At the r2SCAN level, Ni5SnSi (space group P4/mmm) shows an average Ni Bader charge of -0.23 e, an average Sn Bader charge of 0.54 e and an average Si Bader charge of 0.60 e.
At the r2SCAN level, Sr2Au4Zn3In (space group P-4m2) shows a C_abs/V of a small sphere in water (400–700 nm) of 21 μm²/μm³ and a C_abs/V of a small sphere in water (700–1350 nm) of 3.6 μm²/μm³.